Relaxed structures from a DFT study of Sb on As's site at the As core of the 30° Shockley partial in GaAs (F-43m)

They can include metastable forms and reference structures, such as a clean host or a free molecule. Learned potentials proposed many of the starting structures, and made any amorphous part.

The defect in the dipole's cell (As287Ga288Sb), relaxed in r2SCAN:
576
Lattice="21.4436 -19.6645 0.9696 20.3312 19.6645 -0.8532 0 0 16.0337" pbc="T T T"
As 12.495 9.412 -0.361
Ga 28.723 10.22 -0.289
As 17.2 6.137 -0.185
As 24.152 6.121 -0.153
Ga 19.52 6.944 -0.152
Ga 26.458 6.933 -0.207
As 19.491 9.397 -0.164
As 26.426 9.384 -0.21
Ga 14.831 10.219 -0.234
Ga 21.807 10.208 -0.159
As 14.856 12.679 -0.207
Ga 24.114 13.478 -0.151
Ga 17.268 3.686 -0.121
Ga 24.22 3.669 -0.099
As 21.805 12.663 -0.123
Ga 17.187 13.49 -0.133
As 24.138 15.934 -0.075
Ga 15.233 0.417 0.037
Ga 22.029 0.4 0.044
As 17.25 15.945 -0.047
Ga 19.58 16.779 -0.02
As 12.989 -0.448 0.116
Ga 26.861 -2.858 0.236
Ga 12.983 -2.915 0.289
As 31.642 -3.586 0.394
Ga 10.736 -6.322 0.458
Ga 31.623 -6.067 0.494
As 10.756 -3.916 0.464
As 8.392 -7.012 0.595
Ga 6.101 -2.894 0.728
Ga 33.998 -2.807 0.86
As 6.125 -0.413 0.857
Ga 3.884 0.443 0.953
As 41.219 -0.422 1.098
Ga 38.93 0.412 1.159
As 4.212 2.886 1.203
As 34.16 -0.366 1.278
Ga 6.571 3.699 1.263
As 6.633 6.155 1.366
Ga 34.488 3.746 1.505
As 34.527 6.187 1.534
Ga 8.981 6.933 1.556
Ga 11.328 10.257 1.617
As 11.46 2.852 1.687
As 32.189 2.994 1.674
As 13.703 6.155 1.721
Ga 29.909 6.993 1.671
As 29.892 9.432 1.693
Sb 9.584 -0.596 1.816
Ga 13.769 3.708 1.798
Ga 27.68 3.677 1.849
As 27.623 6.133 1.789
Ga 16.029 6.96 1.805
As 16.007 9.413 1.784
As 22.958 9.384 1.842
Ga 18.331 10.219 1.838
Ga 25.266 10.191 1.804
As 25.251 12.639 1.836
As 18.437 2.859 1.909
As 25.383 2.855 1.909
Ga 20.748 3.671 1.919
As 20.681 6.123 1.861
Ga 22.993 6.932 1.852
As 18.341 12.674 1.874
Ga 20.66 13.49 1.893
As 23.221 -0.42 2.046
As 30.042 -0.409 1.954
Ga 25.522 0.402 2.008
As 20.708 15.945 1.977
Ga 23.023 16.777 1.958
As 16.284 -0.413 2.108
Ga 18.581 0.41 2.066
Ga 11.905 0.466 2.085
As 18.728 -16.788 2.208
Ga 21.038 -15.956 2.175
As 21.044 -3.685 2.188
Ga 16.412 -2.865 2.214
Ga 23.356 -2.87 2.191
As 21.105 -13.501 2.251
Ga 16.498 -12.669 2.311
Ga 23.424 -12.682 2.261
As 16.502 -10.219 2.333
As 23.449 -10.226 2.289
Ga 18.811 -9.405 2.29
Ga 25.773 -9.411 2.332
As 18.789 -6.952 2.272
As 25.767 -6.955 2.305
Ga 14.156 -6.16 2.35
Ga 21.101 -6.137 2.256
As 14.12 -3.705 2.303
As 28.052 -3.679 2.284
Ga 30.373 -2.822 2.32
Ga 28.093 -6.134 2.377
Ga 9.55 -3.128 2.438
Ga 32.169 0.654 2.376
As 30.449 -10.256 2.483
Ga 11.878 -9.446 2.464
As 11.863 -7.005 2.491
As 32.793 -6.933 2.535
Ga 7.219 -6.227 2.617
As 7.228 -3.79 2.677
Ga 35.135 -6.148 2.756
As 35.189 -3.692 2.842
Ga 7.377 0.476 2.808
Ga 37.545 -2.889 2.936
As 2.828 -0.421 2.974
Ga 0.543 0.421 3.034
As 37.787 -0.436 3.145
Ga 35.505 0.366 3.243
As 7.768 2.871 3.275
As 35.616 2.855 3.459
Ga 10.167 3.587 3.611
As 10.162 6.075 3.595
Ga 33.38 6.986 3.559
As 12.494 9.41 3.65
Ga 31.084 3.845 3.688
As 31.051 6.26 3.679
Ga 12.493 6.936 3.7
Ga 28.737 10.217 3.719
As 14.938 2.859 3.846
As 28.842 2.86 3.841
As 17.195 6.13 3.826
Ga 26.466 6.945 3.8
As 19.491 9.395 3.844
As 26.432 9.395 3.797
Ga 14.828 10.224 3.776
As 14.846 12.685 3.806
As 21.92 2.854 3.933
Ga 17.262 3.676 3.895
Ga 24.222 3.67 3.908
As 24.16 6.123 3.854
Ga 19.516 6.941 3.858
Ga 21.808 10.209 3.851
As 21.814 12.666 3.885
Ga 17.179 13.49 3.882
Ga 24.127 13.484 3.858
As 24.173 15.944 3.932
Ga 22.065 0.403 4.041
Ga 28.914 0.379 3.979
As 17.232 15.945 3.974
Ga 19.559 16.776 3.995
As 19.772 -0.416 4.062
As 26.628 -0.423 4.056
Ga 15.094 0.414 4.1
As 22.18 -16.782 4.173
Ga 17.576 -15.963 4.23
Ga 24.507 -15.949 4.185
As 17.58 -3.689 4.215
As 24.531 -3.691 4.219
Ga 19.881 -2.868 4.183
As 12.781 -0.429 4.213
As 17.639 -13.505 4.298
As 24.582 -13.495 4.269
Ga 19.949 -12.682 4.264
Ga 26.913 -12.679 4.332
As 19.965 -10.226 4.291
Ga 15.35 -9.413 4.35
Ga 22.281 -9.409 4.289
As 15.329 -6.964 4.338
As 22.265 -6.955 4.27
Ga 17.632 -6.141 4.278
Ga 24.586 -6.144 4.294
Ga 12.95 -2.885 4.296
Ga 26.849 -2.866 4.252
As 13.051 -10.244 4.436
As 26.949 -10.219 4.351
As 29.298 -6.932 4.408
As 31.659 -3.583 4.399
Ga 29.284 -9.405 4.46
Ga 10.682 -6.169 4.498
Ga 31.629 -6.065 4.5
As 10.657 -3.699 4.522
As 8.385 -7 4.605
Ga 6.16 -2.91 4.726
Ga 34.039 -2.845 4.853
As 6.367 -0.44 4.853
Ga 32.255 0.649 4.859
Ga 4.057 0.421 4.955
As 41.148 -0.423 5.129
Ga 38.861 0.415 5.202
As 4.238 2.879 5.207
As 34.378 -0.432 5.273
Ga 6.58 3.703 5.274
As 6.64 6.157 5.374
Ga 34.51 3.75 5.483
As 34.536 6.19 5.542
As 32.228 2.974 5.637
Ga 8.985 6.935 5.559
Ga 11.328 10.259 5.625
As 11.385 2.788 5.714
As 13.678 6.115 5.734
Ga 29.904 7.001 5.71
As 29.891 9.438 5.715
Ga 13.727 3.652 5.813
Ga 27.672 3.681 5.827
As 27.618 6.137 5.798
Ga 16.011 6.938 5.813
As 15.998 9.396 5.79
Ga 18.325 10.208 5.845
Ga 25.271 10.196 5.813
As 25.257 12.646 5.85
As 30.243 -0.352 5.947
As 18.445 2.859 5.916
As 25.377 2.854 5.919
Ga 20.755 3.673 5.927
As 20.685 6.124 5.868
Ga 22.997 6.935 5.857
As 22.961 9.387 5.85
As 18.341 12.664 5.879
Ga 20.66 13.486 5.897
Ga 18.611 0.41 6.045
Ga 25.485 0.401 6.046
As 20.712 15.942 5.976
Ga 23.026 16.78 5.954
As 16.325 -0.421 6.07
As 23.196 -0.423 6.074
As 18.713 -16.786 6.221
Ga 21.028 -15.954 6.188
As 21.042 -3.687 6.203
Ga 16.418 -2.874 6.211
Ga 23.353 -2.872 6.203
As 21.1 -13.499 6.261
Ga 16.504 -12.667 6.317
Ga 23.419 -12.674 6.272
As 16.505 -10.218 6.346
As 23.449 -10.219 6.298
Ga 18.812 -9.404 6.301
Ga 25.775 -9.404 6.344
As 18.788 -6.952 6.286
As 25.775 -6.946 6.314
Ga 14.165 -6.164 6.346
Ga 21.1 -6.139 6.268
As 14.125 -3.71 6.284
As 28.075 -3.659 6.288
Ga 30.401 -2.784 6.318
Ga 11.632 0.388 6.269
Ga 11.881 -9.457 6.444
As 11.874 -7.019 6.445
Ga 28.104 -6.12 6.384
As 30.45 -10.255 6.49
As 32.789 -6.931 6.546
Ga 7.228 -6.217 6.633
Ga 9.522 -3.014 6.626
As 7.223 -3.775 6.718
Ga 35.129 -6.146 6.777
As 35.173 -3.688 6.878
As 2.851 -0.417 6.926
Ga 37.523 -2.878 6.958
Ga 0.566 0.423 6.997
Ga 7.346 0.441 6.957
As 9.515 -0.615 7.248
As 37.702 -0.418 7.201
Ga 35.408 0.443 7.333
As 7.753 2.86 7.289
As 35.599 2.9 7.479
Ga 10.146 3.606 7.631
As 10.154 6.085 7.605
Ga 33.374 6.987 7.567
Ga 31.086 3.726 7.674
As 31.071 6.178 7.677
Ga 12.489 6.935 7.708
As 12.494 9.408 7.656
Ga 28.725 10.222 7.73
As 28.814 2.883 7.839
As 17.197 6.134 7.832
Ga 26.459 6.936 7.811
As 26.428 9.387 7.807
Ga 14.829 10.216 7.783
As 14.854 12.676 7.811
Ga 29.001 0.439 7.912
As 14.951 2.853 7.85
As 21.918 2.852 7.945
Ga 17.265 3.683 7.897
Ga 24.222 3.67 7.918
As 24.153 6.122 7.864
Ga 19.518 6.942 7.865
As 19.49 9.395 7.853
Ga 21.806 10.207 7.859
As 21.805 12.662 7.895
Ga 17.186 13.487 7.885
Ga 24.115 13.478 7.867
As 24.136 15.933 7.943
As 26.702 -0.41 8.032
As 17.247 15.943 7.97
Ga 19.576 16.778 7.998
As 19.736 -0.416 8.083
Ga 15.22 0.415 8.069
Ga 22.035 0.4 8.062
As 22.186 -16.781 8.175
Ga 17.577 -15.958 8.246
Ga 24.514 -15.951 8.186
As 17.567 -3.687 8.228
As 24.542 -3.684 8.225
Ga 19.871 -2.867 8.194
As 12.974 -0.458 8.154
As 17.638 -13.501 8.309
As 24.584 -13.496 8.271
Ga 19.948 -12.681 8.275
Ga 26.916 -12.685 8.341
As 19.969 -10.225 8.3
Ga 22.284 -9.407 8.299
As 22.272 -6.953 8.278
Ga 17.622 -6.14 8.289
Ga 24.592 -6.138 8.302
Ga 12.99 -2.919 8.302
Ga 26.862 -2.858 8.253
As 13.033 -10.23 8.447
As 26.949 -10.223 8.361
Ga 15.34 -9.414 8.359
As 15.316 -6.961 8.351
As 29.294 -6.935 8.418
As 31.642 -3.585 8.411
Ga 29.283 -9.407 8.468
Ga 10.732 -6.31 8.486
Ga 31.622 -6.066 8.511
As 10.76 -3.899 8.492
As 8.393 -7.008 8.613
Ga 6.099 -2.9 8.74
Ga 33.998 -2.808 8.877
As 6.136 -0.425 8.881
Ga 3.897 0.445 8.986
As 41.211 -0.423 9.118
Ga 38.925 0.413 9.177
As 4.217 2.888 9.223
As 34.159 -0.366 9.294
Ga 6.579 3.689 9.289
As 6.635 6.147 9.389
Ga 34.489 3.743 9.521
As 34.529 6.184 9.552
Ga 8.98 6.933 9.574
Ga 11.328 10.255 9.634
As 11.428 2.81 9.698
As 32.189 2.993 9.691
As 13.69 6.132 9.737
Ga 29.91 6.994 9.688
As 29.893 9.434 9.71
As 9.582 -0.623 9.778
Ga 13.745 3.676 9.813
As 27.623 6.134 9.806
Ga 16.019 6.947 9.821
As 16.001 9.403 9.801
Ga 25.272 10.202 9.82
As 18.437 2.858 9.925
As 25.385 2.855 9.926
Ga 20.749 3.672 9.935
Ga 27.681 3.678 9.866
As 20.682 6.124 9.877
Ga 22.995 6.937 9.869
As 22.963 9.39 9.859
Ga 18.327 10.214 9.855
As 18.339 12.669 9.891
As 25.264 12.653 9.852
Ga 20.659 13.487 9.91
As 30.042 -0.409 9.971
Ga 25.525 0.403 10.025
As 20.706 15.943 9.994
Ga 23.021 16.775 9.976
As 16.286 -0.415 10.126
As 23.226 -0.42 10.064
Ga 11.767 0.396 10.085
Ga 18.583 0.41 10.083
As 18.726 -16.788 10.226
Ga 21.037 -15.956 10.194
As 21.046 -3.686 10.207
Ga 16.413 -2.868 10.231
Ga 23.358 -2.87 10.208
As 21.104 -13.501 10.269
Ga 16.498 -12.67 10.328
Ga 23.423 -12.681 10.28
As 23.448 -10.225 10.307
Ga 18.812 -9.405 10.307
As 18.791 -6.953 10.29
As 25.766 -6.954 10.324
Ga 21.103 -6.138 10.274
As 14.121 -3.706 10.321
As 28.052 -3.679 10.301
Ga 30.372 -2.822 10.337
As 16.504 -10.22 10.351
Ga 25.772 -9.41 10.352
Ga 14.159 -6.16 10.366
Ga 28.092 -6.134 10.395
Ga 9.558 -3.013 10.422
Ga 32.168 0.653 10.393
As 30.448 -10.256 10.5
Ga 11.879 -9.448 10.48
As 11.866 -7.006 10.508
As 32.792 -6.934 10.552
Ga 7.235 -6.2 10.633
As 7.251 -3.756 10.689
Ga 35.134 -6.15 10.773
Ga 7.49 0.414 10.767
As 35.188 -3.693 10.859
Ga 37.543 -2.89 10.954
As 2.82 -0.424 10.99
Ga 0.538 0.422 11.051
As 37.783 -0.437 11.163
Ga 35.502 0.365 11.26
As 7.796 2.828 11.28
As 35.615 2.854 11.477
Ga 10.171 3.59 11.624
As 10.164 6.075 11.61
Ga 33.381 6.984 11.575
Ga 31.084 3.845 11.705
As 31.051 6.259 11.695
Ga 12.494 6.933 11.715
As 12.495 9.407 11.665
Ga 28.737 10.223 11.735
As 17.192 6.127 11.842
Ga 26.466 6.947 11.816
As 26.433 9.399 11.814
Ga 14.827 10.222 11.793
As 14.846 12.684 11.822
As 14.932 2.856 11.86
As 21.921 2.854 11.949
As 28.842 2.86 11.858
Ga 17.258 3.674 11.909
Ga 24.223 3.671 11.924
As 24.161 6.125 11.87
Ga 19.515 6.94 11.874
As 19.491 9.395 11.86
Ga 21.809 10.21 11.867
As 21.817 12.667 11.901
Ga 17.178 13.489 11.898
Ga 24.13 13.487 11.874
As 24.178 15.946 11.947
Ga 28.914 0.379 11.996
As 17.231 15.944 11.99
Ga 19.558 16.775 12.011
As 19.775 -0.417 12.076
As 26.629 -0.422 12.074
Ga 15.067 0.412 12.096
Ga 22.068 0.404 12.057
As 22.181 -16.781 12.191
Ga 17.574 -15.963 12.248
Ga 24.51 -15.95 12.204
As 17.58 -3.69 12.233
As 24.532 -3.691 12.237
Ga 19.881 -2.868 12.2
As 12.747 -0.437 12.199
As 17.638 -13.505 12.315
As 24.582 -13.496 12.287
Ga 19.948 -12.682 12.281
As 19.965 -10.226 12.309
Ga 22.28 -9.409 12.307
As 22.266 -6.955 12.288
Ga 17.633 -6.142 12.295
Ga 24.586 -6.143 12.312
Ga 12.943 -2.888 12.313
Ga 26.85 -2.866 12.27
Ga 26.915 -12.683 12.352
As 26.949 -10.222 12.369
Ga 15.35 -9.413 12.366
As 15.33 -6.964 12.356
As 29.298 -6.933 12.425
As 31.658 -3.584 12.416
As 13.053 -10.247 12.451
Ga 29.284 -9.406 12.477
Ga 10.676 -6.153 12.497
Ga 31.628 -6.066 12.517
As 10.643 -3.677 12.507
As 8.385 -6.993 12.621
Ga 6.165 -2.9 12.742
As 6.392 -0.435 12.829
Ga 34.038 -2.846 12.87
Ga 4.073 0.42 12.95
Ga 32.254 0.648 12.877
As 41.143 -0.424 13.143
Ga 38.857 0.416 13.218
As 4.246 2.875 13.222
As 34.377 -0.433 13.291
Ga 6.598 3.676 13.284
As 6.647 6.139 13.384
Ga 34.51 3.75 13.501
As 34.535 6.191 13.56
Ga 8.987 6.931 13.575
Ga 11.328 10.258 13.641
As 11.395 2.794 13.725
As 32.227 2.973 13.654
As 13.681 6.119 13.75
Ga 29.904 7.002 13.725
As 29.89 9.439 13.729
Ga 13.731 3.657 13.83
Ga 27.672 3.682 13.844
As 27.618 6.137 13.814
Ga 16.013 6.94 13.83
As 15.999 9.398 13.807
Ga 25.271 10.197 13.83
As 18.444 2.859 13.93
As 25.376 2.855 13.935
Ga 20.754 3.673 13.942
As 20.685 6.124 13.884
Ga 22.996 6.935 13.874
As 22.962 9.387 13.866
Ga 18.326 10.21 13.861
As 25.258 12.647 13.866
As 18.342 12.665 13.895
Ga 20.662 13.487 13.913
As 30.243 -0.352 13.965
As 20.714 15.943 13.991
Ga 23.029 16.78 13.968
As 16.318 -0.419 14.066
As 23.195 -0.422 14.091
Ga 18.606 0.41 14.052
Ga 25.485 0.402 14.064
As 18.712 -16.786 14.237
Ga 21.027 -15.954 14.204
As 21.041 -3.686 14.221
Ga 16.412 -2.872 14.224
Ga 23.352 -2.872 14.22
As 21.1 -13.499 14.278
Ga 16.503 -12.666 14.335
Ga 23.419 -12.674 14.289
As 23.449 -10.219 14.314
Ga 18.812 -9.404 14.319
As 18.788 -6.952 14.304
As 25.775 -6.946 14.331
Ga 21.099 -6.138 14.286
As 14.118 -3.707 14.302
As 28.075 -3.659 14.305
Ga 30.401 -2.785 14.335
Ga 11.635 0.391 14.256
As 16.504 -10.217 14.364
Ga 25.775 -9.403 14.359
As 11.871 -7.016 14.444
Ga 14.162 -6.162 14.36
Ga 28.104 -6.12 14.401
As 30.451 -10.258 14.507
Ga 11.88 -9.455 14.453
As 32.789 -6.931 14.562
Ga 9.527 -3.018 14.623
Ga 7.228 -6.212 14.652
As 7.224 -3.77 14.736
Ga 35.129 -6.146 14.793
As 35.173 -3.688 14.895
As 2.853 -0.417 14.923
Ga 7.346 0.435 14.948
Ga 37.524 -2.877 14.974
Ga 0.568 0.423 15.005
As 9.523 -0.614 15.163
As 37.702 -0.418 15.218
As 7.763 2.853 15.313
Ga 35.408 0.443 15.35
As 35.599 2.901 15.497
Ga 10.158 3.607 15.645
As 10.158 6.086 15.623
Ga 33.373 6.991 15.583
Ga 31.086 3.727 15.691
As 31.07 6.179 15.693
Ga 12.493 6.941 15.723
Ga 29 0.44 15.929
As 14.955 2.858 15.867
As 28.814 2.884 15.855
As 26.701 -0.41 16.049
As 21.915 2.851 15.96
As 19.729 -0.415 16.096
As 22.187 -16.782 16.188
Ga 24.516 -15.952 16.199
As 17.562 -3.684 16.243
As 24.541 -3.684 16.242
Ga 19.867 -2.866 16.21
Ga 17.577 -15.958 16.263
As 17.638 -13.501 16.326
As 24.585 -13.497 16.285
Ga 19.948 -12.681 16.292
Ga 26.919 -12.689 16.349
As 19.968 -10.225 16.317
Ga 22.284 -9.407 16.316
As 22.272 -6.953 16.295
Ga 17.619 -6.138 16.305
Ga 24.592 -6.138 16.318
As 26.95 -10.226 16.373
Ga 15.338 -9.412 16.376
As 15.313 -6.959 16.367
As 29.294 -6.936 16.434
As 13.03 -10.225 16.461
Ga 29.284 -9.409 16.483
